{"formula": "LaYO₃ (lanthanum yttriate)", "sg": "P3m1, #156", "case": "-2.25% biaxial strain in the (0001) plane", "xc": "r2SCAN", "strain along the (0001) plane normal [%]": 2.595}
{"formula": "KCsSe", "sg": "P4₂/mmc, #131", "case": "on the lattice of CsKS", "xc": "SG4", "lowest zone-center optical phonon frequency (negative if imaginary) [cm-1]": 48.92}
{"formula": "Ag₂SrSe₂", "sg": "P-3m1, #164", "xc": "BLYP", "volume [Å^3/atom]": 27}
{"formula": "cubic perovskite NbBaO₃", "sg": "Pm-3m, #221", "case": "at 10 GPa", "xc": "WC", "D(E) averaged from about 0.2 eV below to about 0.2 eV above EF [states/eV per atom]": 0.225}
{"formula": "YScAl2O6", "sg": "R-3", "xc": "PBEsol", "static εr": 16}
{"formula": "TiWS₂Se₂", "sg": "P-6m2, #187", "xc": "rVV10", "volume [Å^3/atom]": 21}
{"formula": "SnGaV₄C₂", "sg": "P-6m2, #187", "case": "on the lattice of V4GaGeC2", "xc": "HSE06", "remark": "without LO-TO splitting", "highest optical phonon frequency at Γ [cm-1]": 732}
{"formula": "Zr2NbAg", "sg": "P4/mmm", "xc": "r2SCAN", "computed VBM–CBM gap [eV]": 0.0}
{"formula": "B₅Bi₂As₂Sb", "sg": "R3m, #160", "case": "+2% biaxial strain in the (0001) plane, other dimensions held", "xc": "HSE06", "computed min. direct gap [eV]": 0.820}
{"formula": "SrLuPt2Ga2", "sg": "P-3m1", "xc": "MACE-MPA-0 (machine-learned potential)", "Hill-averaged shear modulus GH [GPa]": 31.91, "Young's modulus (Voigt–Reuss–Hill average) [GPa]": 83.82, "elastic stiffness coefficient c11 [GPa]": 145.7, "elastic stiffness coefficient c12 [GPa]": 77.52, "elastic stiffness coefficient c13 [GPa]": 43.03, "elastic stiffness coefficient c33 [GPa]": 90.33}
{"formula": "AlIn₂As₃", "sg": "C222₁, #20", "xc": "PBEsol", "volume [Å^3/atom]": 26}
{"formula": "Ga₂Au₂Te₃Se", "sg": "C2, #5", "xc": "r2SCAN+D3(BJ)", "volume [Å^3/atom]": 28}
{"formula": "RhZrTi₄", "sg": "P4/mmm, #123", "case": "on the lattice of Hf4ZrRh", "xc": "AM05", "D(E) averaged from about 0.2 eV below to about 0.2 eV above EF [states/eV per atom]": 1.298}
{"formula": "NaAuHPS4", "sg": "P1", "xc": "r2SCAN+SOC", "volume [Å^3/atom]": 23}
{"formula": "KAlO₂ (potassium metaaluminate)", "sg": "Pna2₁, #33", "case": "on the lattice of AgAlO2", "xc": "r2SCAN", "lowest zone-center optical phonon frequency (negative if imaginary) [cm-1]": -59.63}
{"formula": "AlTa₂Zr₃C₂", "sg": "P3m1, #156", "xc": "r2SCAN", "D(E) averaged from about 0.2 eV below to about 0.2 eV above EF [states/eV per atom]": 0.609}
{"formula": "ZnPdF₆", "sg": "R-3, #148", "xc": "GW (G0W0 from r2SCAN)", "computed min. direct gap [eV]": 4.458}
{"formula": "SnCdS2", "sg": "C2", "xc": "WC", "computed VBM–CBM gap [eV]": 0.4}
{"formula": "MoW₃S₄O₄", "sg": "Pm, #6", "case": "-3% uniaxial strain along [100], other dimensions held", "xc": "r2SCAN+D3(BJ)", "mean nearest-neighbour (NN) spacing [Å]": 2.124, "shortest W nearest-neighbour distance [Å]": 1.973, "longest W bond length in the first coordination shell [Å]": 2.060}
{"formula": "Al₃Rh", "sg": "Cmcm, #63", "xc": "PBEsol", "D(E) averaged from about 0.2 eV below to about 0.2 eV above EF [states/eV per atom]": 0.269, "Hill-averaged shear modulus GH [GPa]": 73.89, "Young's modulus (Voigt–Reuss–Hill average) [GPa]": 186.4, "structural energy difference relative to the P63/mmc form [meV/atom]": -9.43, "Poisson's ratio (Hill)": 0.262, "longitudinal sound speed in the polycrystalline material [km s⁻¹]": 6.668}
{"formula": "Mg2CdZn2Se5", "sg": "I-4m2", "xc": "PET-OMAD-S (machine-learned potential)", "lowest zone-center optical phonon frequency (negative if imaginary) [cm-1]": 40.08, "κl,avg (300 K) [W/m·K]": 6.156, "phonon thermal conductivity perpendicular to the c-axis at 300 K [W/m·K]": 7.332, "lattice thermal conductivity (κxx + κyy + κzz)/3 at 300 K with one isotope per element [W/m·K]": 6.338}
{"formula": "NbAu₃SeTe₃", "sg": "R3m, #160", "xc": "optB88-vdW", "E_form [eV per atom]": -0.2}
{"formula": "CsZn4P3", "sg": "P4/mmm", "case": "-1.2% uniaxial strain along [001]", "xc": "PBEsol", "computed VBM–CBM gap [eV]": 0.0}
{"formula": "Ni₃Mo₄", "sg": "P6/mmm, #191", "xc": "PET-OMat-S (machine-learned potential)", "elastic stiffness coefficient c44 [GPa]": 77.94, "Poisson's ratio (Hill)": 0.331, "longitudinal sound speed in the polycrystalline material [km s⁻¹]": 6.036, "isotropic aggregate VS [km s⁻¹]": 3.034, "Debye temperature derived from elastic moduli [K]": 425.7}
{"formula": "BeSe (beryllium selenide)", "sg": "P-3m1, #164", "xc": "rev-vdW-DF2", "volume [Å^3/atom]": 18}
{"formula": "MnNb₂", "sg": "I4/mcm, #140", "xc": "HSE06", "net magnetization [μ_B/atom]": 0.5}
{"formula": "InNa₃I₃Cl₃", "sg": "P1, #1", "xc": "PBEsol", "remark": "doubtful: the cell and its end members may not have kept one structure", "alloy formation enthalpy from the R-3 parent compounds Na₃InCl₆ and Na₃InI₆ [meV/atom]": 11.77}
{"formula": "CeNa₂CsCl₆", "sg": "R3, #146", "xc": "PBEsol", "E_form [eV per atom]": -2.0}
{"formula": "TiHfSi", "sg": "P4/nmm, #129", "xc": "PBEsol", "D(E) averaged from about 0.2 eV below to about 0.2 eV above EF [states/eV per atom]": 0.817, "Hill-averaged shear modulus GH [GPa]": 70.82, "Young's modulus (Voigt–Reuss–Hill average) [GPa]": 183.2, "elastic stiffness coefficient c11 [GPa]": 188.2, "elastic stiffness coefficient c12 [GPa]": 141.1, "elastic stiffness coefficient c13 [GPa]": 92.05}
{"formula": "CaLaZn", "sg": "Cm", "xc": "PBEsol", "remark": "doubtful: it relaxed to a cell whose proportions differ from the given one's by over 8%", "volume [Å^3/atom]": 29}
{"formula": "InSiCN", "sg": "P3m1", "xc": "PET-OMat-S (machine-learned potential)", "lowest zone-center optical phonon frequency (negative if imaginary) [cm-1]": 166.8, "κl,avg (300 K) [W/m·K]": 109.9, "phonon thermal conductivity perpendicular to the c-axis at 300 K [W/m·K]": 115.7, "c-axis component of the lattice thermal conductivity tensor at 300 K [W/m·K]": 98.22, "lattice thermal conductivity (κxx + κyy + κzz)/3 at 300 K with one isotope per element [W/m·K]": 113.1}
{"formula": "GaZnRhIr", "sg": "F-43m, #216", "xc": "r2SCAN", "lowest zone-center optical phonon frequency (negative if imaginary) [cm-1]": 165.4}